Calculated properties

[PBEsol] CaZn2Sb2 (P-3m1), +2% biaxial strain in the (0001) plane, other dimensions held (remark: doubtful): electronic density of states near the Fermi level (within about 0.2 eV) = 0.059 states/eV per atom
[PBEsol] full-Heusler LuPd2Pb: electronic density of states near the Fermi level (within about 0.2 eV) = 0.453 states/eV per atom, ⟨vF⟩ = 6.253 10⁵ m/s, Voigt–Reuss–Hill shear modulus = 27.81 GPa, Young's modulus (Voigt–Reuss–Hill average) = 77.24 GPa, single-crystal elastic constant C11 = 132.4 GPa, single-crystal elastic constant C12 = 107.2 GPa
[LDA] WGeSi (I4mm): electronic density of states near the Fermi level (within about 0.2 eV) = 0.162 states/eV per atom, ⟨vF⟩ = 5.021 10⁵ m/s, Drude plasma energy ħω_p averaged over directions = 2.837 eV, in-plane Drude plasma frequency = 2.656 eV, c-axis Drude plasma frequency = 3.170 eV, ρ0λ averaged over transport directions = 42.33 10⁻¹⁶ Ω m²
[LDA] B2 YIn (Pm-3m): electronic density of states near the Fermi level (within about 0.2 eV) = 0.460 states/eV per atom, ⟨vF⟩ = 4.044 10⁵ m/s, Voigt–Reuss–Hill shear modulus = 24.15 GPa, Young's modulus (Voigt–Reuss–Hill average) = 65.02 GPa, single-crystal elastic constant C11 = 79.05 GPa, single-crystal elastic constant C12 = 66.25 GPa
[PBEsol] rocksalt SnAs (Fm-3m), -1% uniaxial strain along [001]: electronic density of states near the Fermi level (within about 0.2 eV) = 0.309 states/eV per atom, ⟨vF⟩ = 15.16 10⁵ m/s, Drude plasma energy ħω_p averaged over directions = 8.933 eV, in-plane Drude plasma frequency = 8.843 eV, c-axis Drude plasma frequency = 9.111 eV, ρ0λ averaged over transport directions = 9.240 10⁻¹⁶ Ω m²
[SCAN] Li2AuIn (F-43m): electronic density of states near the Fermi level (within about 0.2 eV) = 0.287 states/eV per atom, ⟨vF⟩ = 11.21 10⁵ m/s
[r²SCAN] Ta2AsP (P-6m2): electronic density of states near the Fermi level (within about 0.2 eV) = 0.141 states/eV per atom, Voigt–Reuss–Hill shear modulus = 124.4 GPa, Young's modulus (Voigt–Reuss–Hill average) = 308.3 GPa, single-crystal elastic constant C11 = 286.6 GPa, single-crystal elastic constant C12 = 113.3 GPa, single-crystal elastic constant C13 = 150.9 GPa
[PBEsol] Pd2In3 (P-3m1): electronic density of states near the Fermi level (within about 0.2 eV) = 0.287 states/eV per atom, Voigt–Reuss–Hill shear modulus = 45.76 GPa, Young's modulus (Voigt–Reuss–Hill average) = 120.3 GPa, single-crystal elastic constant C11 = 164.6 GPa, single-crystal elastic constant C12 = 84.42 GPa, single-crystal elastic constant C13 = 68.09 GPa